Calculated properties

WMoRhAg intermetallic (Pmmm) by DFT (PBEsol) → energy of formation 0.29 eV per atom
VMoN$_{2}$ (vanadium molybdenum nitride) (Pnnm) by PET-MAD-S 1.6 (machine-learned potential) → energy of formation -0.86 eV per atom